The Ag_{Ni}^0 defect in Ni3AgIn2 (space group No. 187) (supercell of 36 atoms) was studied in HSE06, where its electronic DOS in a window of about ±0.4 eV centered on the Fermi energy equals 0.397 states/eV per atom.

The La_{Ti} defect in C11b Ti2Pd (site fraction 1/18) was studied in r2SCAN+SOC, where its electronic DOS in a window of about ±0.4 eV centered on the Fermi energy equals 0.765 states/eV per atom.

Within HSE06, Zn5S2SeTe2 (11-20) (space group No. 160) (4.0 Å thick film) is found to have a surface energy of 0.18 J/m2.

Within LDA, Mn3B4 (space group No. 71) is found to have a magnetic moment per atom of 0.87 Bohr magnetons per atom.

Within LDA, YAuIn (10-10) (space group No. 189) (6.6 Å thick film) is found to have an E_vac − E_F of 3.16 eV.

trititanium aluminide (space group No. 223) was studied in GGA-PBEsol, where its electronic DOS in a window of about ±0.4 eV centered on the Fermi energy equals 1.407 states/eV per atom.

Within GGA-PBEsol, the Pb_{Al} defect in Ti3ZnAl2 (space group No. 123) (site fraction 1/18) is found to have an electronic DOS in a window of about ±0.4 eV centered on the Fermi energy of 0.899 states/eV per atom.

Measurements on Fe3Si (Fm-3m) find an ordered moment of 2.23 μB (DO3, for Fe, D site, 8 nearest Fe neighbours, neutron diffraction). gupeiite (triiron silicide) was studied in AM05, where its electronic DOS in a window of about ±0.4 eV centered on the Fermi energy equals 0.928 states/eV per atom, its spin polarisation in the vicinity of the Fermi level equals 12.46 % and its largest on-site spin moment equals 2.462 μB.